First-principles data

Formula, System, Theory, Mayer bond order (MBO) of the additional Nb–H bond linking the reactants, q_Hirshfeld (first reactant fragment) [e]
intermediate of the gas-phase ligand exchange NbH3Cp2 + Al(CH3)3 → NbH3(CH3)Cp + Al(CH3)2Cp, "spin singlet, original and newly formed bonds coexisting", ωB97X-D3(BJ), 0.12, 0.08